r²SCAN+U predicts that CoCr(BO3)2 (R-3) (temperature: 300) has a four-phonon contribution to the total scattering rate of heat-carrying phonons at 300 K (BTE, r2SCAN+U) of 2.1 % and a r2SCAN+U BTE phonon MFP at 50% thermal conductivity accumulation at 300 K of 77.5 nm. r²SCAN+U predicts that BaCu$_{3}$O$_{4}$ (No. 65) (temperature: 300) has a four-phonon contribution to the total scattering rate of heat-carrying phonons at 300 K (BTE, r2SCAN+U) of 8.1 % and a r2SCAN+U BTE phonon MFP at 50% thermal conductivity accumulation at 300 K of 9.1 nm. r²SCAN+U predicts that NiSn(BO$_{3}$)$_{2}$ (No. 148) (temperature: 300) has a four-phonon contribution to the total scattering rate of heat-carrying phonons at 300 K (BTE, r2SCAN+U) of 3.0 % and a r2SCAN+U BTE phonon MFP at 50% thermal conductivity accumulation at 300 K of 64.1 nm. r²SCAN+U gives ErBiV2W2O12 (P21) (temperature: 300) a four-phonon contribution to the total scattering rate of heat-carrying phonons at 300 K (BTE, r2SCAN+U) of 5.3 % and a r2SCAN+U BTE phonon MFP at 50% thermal conductivity accumulation at 300 K of 39.9 nm. r²SCAN+U predicts that KFePtO$_{4}$ (No. 11) (temperature: 300) has a four-phonon contribution to the total scattering rate of heat-carrying phonons at 300 K (BTE, r2SCAN+U) of 9.7 % and a r2SCAN+U BTE phonon MFP at 50% thermal conductivity accumulation at 300 K of 31.0 nm. r²SCAN+U predicts that Pt2TiO6 (Pnma) has a four-phonon contribution to the total scattering rate of heat-carrying phonons at 300 K (BTE, r2SCAN+U) of 2.9 % and a phonon thermal conductivity over coefficient of linear thermal expansion (κ$_{ph}$/α) at 300 K from r2SCAN+U of 5.96 MW/m. r²SCAN+U predicts that Mn$_{2}$TiO$_{6}$ (No. 162) (temperature: 300) has a four-phonon contribution to the total scattering rate of heat-carrying phonons at 300 K (BTE, r2SCAN+U) of 5.0 % and a r2SCAN+U BTE phonon MFP at 50% thermal conductivity accumulation at 300 K of 36.2 nm. r²SCAN+U predicts that CuNiO$_{2}$ (No. 12) (temperature: 300) has a four-phonon contribution to the total scattering rate of heat-carrying phonons at 300 K (BTE, r2SCAN+U) of 6.2 %, a r2SCAN+U BTE phonon MFP at 50% thermal conductivity accumulation at 300 K of 74.7 nm and a r2SCAN+U isotope effect P = κ$_{pure}$/κ$_{nat}$ − 1 on the lattice thermal conductivity at 300 K of 2.9 %. r²SCAN+U gives CuZn$_{4}$O$_{5}$ (No. 82) (temperature: 300) a four-phonon contribution to the total scattering rate of heat-carrying phonons at 300 K (BTE, r2SCAN+U) of 18.0 %, a r2SCAN+U BTE phonon MFP at 50% thermal conductivity accumulation at 300 K of 16.1 nm and a r2SCAN+U isotope effect P = κ$_{pure}$/κ$_{nat}$ − 1 on the lattice thermal conductivity at 300 K of 1.7 %. r²SCAN+U predicts that MoBO3 (R-3c) (temperature: 300, grain: 20) has a four-phonon contribution to the total scattering rate of heat-carrying phonons at 300 K (BTE, r2SCAN+U) of 3.3 % and a r2SCAN+U BTE phonon MFP at 50% thermal conductivity accumulation at 300 K of 94.7 nm. r²SCAN+U predicts that FeGaF6 (iron gallium fluoride) (R-3) (temperature: 300) has a four-phonon contribution to the total scattering rate of heat-carrying phonons at 300 K (BTE, r2SCAN+U) of 9.0 % and a r2SCAN+U BTE phonon MFP at 50% thermal conductivity accumulation at 300 K of 19.8 nm. r²SCAN+U gives CuBe$_{4}$CoO$_{6}$ (No. 160) a four-phonon contribution to the total scattering rate of heat-carrying phonons at 300 K (BTE, r2SCAN+U) of 5.2 %.